Computed values

According to PBE0, ordered Ga₀.₆Al₀.₄P₀.₆Sb₀.₄ in Imm2, no. 44 has a calculated smallest direct gap of 1.787 eV.

At the BLYP level, Pt2Si in I4/mmm (-2.4% biaxial strain in the (100) plane) (remark: without LO-TO splitting) shows a top optical phonon of 304 cm⁻¹.

At the DFT (r2SCAN) level, ZrMo₂CN₂ in P3m1, no. 156 (on the lattice of Hf2ZrCN2) shows a density of states within about 0.2 eV of the Fermi level of 0.637 states/eV per atom.

At the LDA (VWN) level, CoPt₂Ni in P4/mmm, no. 123 (remark: doubtful: it includes the strain energy of another functional's geometry) shows an energy of mixing from Ni3Co and Pt3Co in the Pm-3m structure of -33.35 meV/atom.

According to DFT (PBEsol), CaZn4Te5 in I-4m2 has a volume of 30.5 Å³ per atom.

According to PET-MAD-S 1.6 (machine-learned potential), cubic stannous telluride (-1.5% uniaxial strain along [001]) has a lowest optical phonon at the zone centre (negative if imaginary) of 12.22 cm⁻¹.

According to GFN1-xTB (tight binding), Ti₂Se₃ in R3̄c, no. 167 has a density of states within about 0.2 eV of the Fermi level of 4.004 states/eV per atom.

At the HSE12s level, CuTa₂ in I4/mmm, no. 139 (on the lattice of Ta2Pt) shows a density of states within about 0.2 eV of the Fermi level of 0.792 states/eV per atom and a mean Fermi velocity of 4.663 10⁵ m/s.

According to DFT (PBEsol), CuPtPd₂ in P4/mmm, no. 123 has a density of states within about 0.2 eV of the Fermi level of 1.550 states/eV per atom, a mean Fermi velocity of 2.659 10⁵ m/s, a shear modulus (Hill average) of 63.23 GPa, a Young's modulus (Hill average) of 172.7 GPa, an elastic constant C11 of 335.8 GPa and an elastic constant C12 of 130.7 GPa.

At the PET-OMAD-S (machine-learned potential) level, C54 titanium digermanide in Fddd, no. 70 shows a lowest optical phonon at the zone centre (negative if imaginary) of 104.7 cm⁻¹.

According to r²SCAN+rVV10, Ge₄F₄I₃Br in Cm, no. 8 has a volume of 24.7 Å³ per atom.

According to DFT (r2SCAN), NiFe₂V in R3̄m, no. 166 (remark: doubtful) has a net moment of 1.39 μB per atom.